DFT results

amorphous In-Ga-Zn-O (In:Ga:Zn = 3:2:1), 17 non-hydroxyl O atoms (those within 4 Å of the defect) at an O vacancy holding two H (charge +2; as one H on metal and a hydroxyl; the missing O was bonded to 3 In and 1 Ga; nearest metals In at 2.1 Å, In at 2.2 Å, Ga at 2.4 Å, In at 2.4 Å and Ga at 3.7 Å) by r2SCAN (remark: not checked against measurements; a learned potential made the glass; without the cell's charged background, about 0.2 eV higher per unit of positive charge) => average O 1s XPS binding-energy shift (initial-state approximation, referenced to the same atoms without the defect) 0.15 eV
amorphous In-Ga-Zn oxide (In:Ga:Zn = 3:1:1), 11 non-hydroxyl O atoms (those within 4 Å of the defect) at interstitial H (charge -1; as a hydroxyl; nearest metals In at 2.7 Å, In at 2.7 Å, In at 2.7 Å, In at 2.8 Å and Ga at 3.1 Å) by r2SCAN (remark: not checked against measurements; a learned potential made the glass; metals trap two of the electrons, and in HSE06 such forms are almost never as stable as charge +1; includes a lasting rearrangement of the glass; without the cell's charged background, about 0.2 eV higher per unit of positive charge) => average O 1s XPS binding-energy shift (initial-state approximation, referenced to the same atoms without the defect) -0.16 eV
amorphous In-Ga-Zn-O (In:Ga:Zn = 2:3:1), 13 O atoms (those within 4 Å of the defect) at an O vacancy (charge 0; the missing O was bonded to 2 In, 1 Ga and 1 Zn; nearest metals Zn at 1.4 Å, In at 1.8 Å, In at 2.3 Å, Ga at 2.7 Å and Ga at 3.8 Å) by r2SCAN (remark: not checked against measurements; a learned potential made the glass) => average O 1s XPS binding-energy shift (initial-state approximation, referenced to the same atoms without the defect) -0.09 eV
a-InGaO (In:Ga = 1:1), 12 O atoms (those within 4 Å of the defect) at an O vacancy (charge +2; the missing O was bonded to 1 In and 2 Ga; nearest metals Ga at 1.8 Å, Ga at 2.3 Å, In at 2.5 Å, In at 3.1 Å and In at 3.4 Å) by r2SCAN (remark: not checked against measurements; a learned potential made the glass; without the cell's charged background, about 0.2 eV higher per unit of positive charge) => average O 1s XPS binding-energy shift (initial-state approximation, referenced to the same atoms without the defect) -0.02 eV
amorphous In-Ga-Zn oxide (In:Ga:Zn = 5:1:3), 13 non-hydroxyl O atoms (those within 4 Å of the defect) at interstitial H (charge +1; as a hydroxyl; nearest metals In at 2.5 Å, Ga at 2.5 Å, Zn at 2.9 Å, In at 2.9 Å and In at 3.1 Å) by r2SCAN (remark: not checked against measurements; a learned potential made the glass; includes a lasting rearrangement of the glass; without the cell's charged background, about 0.2 eV higher per unit of positive charge) => average O 1s XPS binding-energy shift (initial-state approximation, referenced to the same atoms without the defect) -0.08 eV
amorphous In-Zn oxide (In:Zn = 1:5), 12 O atoms (those within 4 Å of the defect) at interstitial H (charge -1; as H on metal; nearest metals Zn at 1.7 Å, Zn at 1.8 Å, Zn at 2.2 Å, Zn at 2.7 Å and Zn at 2.7 Å) by r2SCAN (remark: not checked against measurements; a learned potential made the glass; usually not the lowest form at this charge; without the cell's charged background, about 0.2 eV higher per unit of positive charge) => average O 1s XPS binding-energy shift (initial-state approximation, referenced to the same atoms without the defect) -0.21 eV
amorphous In-Zn oxide (In:Zn = 2:1), 17 non-hydroxyl O atoms (those within 4 Å of the defect) at two interstitial H from a split H2 (charge 0; as one H on metal and a hydroxyl; the metals nearest to either H are Zn at 1.6 Å, Zn at 1.7 Å, In at 2.6 Å, Zn at 2.6 Å and In at 2.6 Å) by r2SCAN (remark: not checked against measurements; a learned potential made the glass) => average O 1s XPS binding-energy shift (initial-state approximation, referenced to the same atoms without the defect) -0.03 eV
glassy Ga2O3, 13 O atoms (those within 4 Å of the defect) at an O vacancy (charge +2; the missing O was bonded to 3 Ga; nearest metals Ga at 1.9 Å, Ga at 2.4 Å, Ga at 2.7 Å, Ga at 3.0 Å and Ga at 3.2 Å) by r2SCAN (remark: not checked against measurements; a learned potential made the glass; without the cell's charged background, about 0.2 eV higher per unit of positive charge) => average O 1s XPS binding-energy shift (initial-state approximation, referenced to the same atoms without the defect) 0.31 eV
amorphous In-Ga-Zn-O (In:Ga:Zn = 1:2:1), 11 O atoms (those within 4 Å of the defect) at an O vacancy (charge 0; the missing O was bonded to 2 In and 1 Ga; nearest metals Zn at 1.5 Å, Ga at 1.8 Å, In at 2.2 Å, In at 2.4 Å and In at 3.7 Å) by r2SCAN (remark: not checked against measurements; a learned potential made the glass) => average O 1s XPS binding-energy shift (initial-state approximation, referenced to the same atoms without the defect) 0.15 eV
a-InGaO (In:Ga = 1:2), 15 O atoms (those within 4 Å of the defect) at an O vacancy holding one H (charge -1; as H on metal; the missing O was bonded to 1 In and 3 Ga; nearest metals Ga at 1.4 Å, Ga at 2.0 Å, Ga at 2.3 Å, In at 3.1 Å and Ga at 3.3 Å) by r2SCAN (remark: not checked against measurements; a learned potential made the glass; metals trap two of the electrons, and in HSE06 such forms are almost never as stable as charge +1; without the cell's charged background, about 0.2 eV higher per unit of positive charge) => average O 1s XPS binding-energy shift (initial-state approximation, referenced to the same atoms without the defect) -0.06 eV
a-GaZnO (Ga:Zn = 1:5), 13 O atoms (those within 4 Å of the defect) at an O vacancy holding one H (charge -1; as H on metal; the missing O was bonded to 1 Ga and 3 Zn; nearest metals Ga at 1.6 Å, Zn at 1.7 Å, Zn at 2.1 Å, Zn at 2.2 Å and Zn at 3.0 Å) by r2SCAN (remark: not checked against measurements; a learned potential made the glass; it may ionize in a larger cell; metals trap two of the electrons, and in HSE06 such forms are almost never as stable as charge +1; without the cell's charged background, about 0.2 eV higher per unit of positive charge) => average O 1s XPS binding-energy shift (initial-state approximation, referenced to the same atoms without the defect) -0.22 eV
amorphous In-Ga-Zn-O (In:Ga:Zn = 2:1:1), 11 O atoms (those within 4 Å of the defect) at an O vacancy (charge +2; the missing O was bonded to 1 In, 2 Ga and 1 Zn; nearest metals Ga at 2.1 Å, Ga at 2.3 Å, In at 2.7 Å, Ga at 3.0 Å and Zn at 3.0 Å) by r2SCAN (remark: not checked against measurements; a learned potential made the glass; includes a lasting rearrangement of the glass; without the cell's charged background, about 0.2 eV higher per unit of positive charge) => average O 1s XPS binding-energy shift (initial-state approximation, referenced to the same atoms without the defect) 0.12 eV